DFT results

With TASK, we obtain for an O vacancy with 2 N in place of 2 O beside it near the interface of orthorhombic Hf0.5Zr0.5O2(100) on amorphous SiO2 (0.3 Å into the orthorhombic Hf0.5Zr0.5O2 from interface 1) (remark: one site in one model; the defect moves or rebonds away from this site; includes a wider rearrangement of the stack; the same calculation in HSE06 missed its lab check) a trap level Et(+5/+3) referenced to EV of orthorhombic Hf₀.₅Zr₀.₅O₂ of 1.12 eV, a trap level Et(+3/0) referenced to EV of orthorhombic Hf₀.₅Zr₀.₅O₂ of 1.14 eV and a trap level Et(0/-2) referenced to EV of orthorhombic Hf₀.₅Zr₀.₅O₂ of 4.63 eV. Calculations on near-interface H interstitial in the o-Hf₀.₅Zr₀.₅O₂(100)/a-Al₂O₃ stack (z = 0.1 Å into a-Al₂O₃ (z = 0 at interface 1), nearest bonded atoms 1 O at q = +1 and 2 Al at q = -1) with TASK (remark: one site in one model; a metastable level in HSE06; the H stays a proton, with its electrons on the stack's own atoms; the same calculation in HSE06 missed its lab check) yield a trap level Et(+1/0) referenced to EV of orthorhombic Hf₀.₅Zr₀.₅O₂ of 4.83 eV.